DFT results

Ru at the coincidence interface of Ir(111) with N-terminated wurtzite AlN(000-1), most stable site, one solute atom per 0.77 nm², matched at 4:3 surface cells, rotated by 30°, AlN strained by 1% and 1% by DFT (r2SCAN) (remark: an idealized interface, with no sites tried inside the AlN) → shortest Ru-Ir distance from the solute 2.62 Å, Bader charge of the Ru solute 0.39 e, Hirshfeld magnetic moment of the Ru solute 0.00 μB, Voronoi volume of the Ru solute 13.8 Å³
Al_In defect near the interface between amorphous Al2O3 and the amorphous In3GaZn2O8 beneath it, at a depth of 0.1 Å in amorphous Al2O3 from interface 1, 5-fold coordinated by O by TASK (remark: one site in one model; shallow levels aren't counted) → stable charge across the gap of amorphous In3GaZn2O8 0.00 e
Co on the Si site at the (011) twin boundary in MnP-type NiSi, 3.01 solute atoms/nm² by LDA + Landauer transport (remark: the same calculation in r2SCAN missed its lab check on pure metals' clean boundaries; the solute hardly binds there; the solute's site lies off the boundary plane; what a magnetic solute adds depends strongly on the functional; may not be converged) → specific resistance of one spin channel alone (spin up) 5.57 fΩ m², specific resistance of one spin channel alone (spin down) 4.67 fΩ m²
WC in P-6m2, no. 187, boron trapped by the carbon vacancy, boron with 6 W and 2 C in its coordination shell by PBEsol on rescaled r2SCAN geometries (remark: not checked against measurements) → binding energy of interstitial B to the vacancy (positive if they attract, without zero-point energy) 2.60 eV, binding energy of interstitial B to the vacancy (positive if they attract, with zero-point energy from r2SCAN) 2.61 eV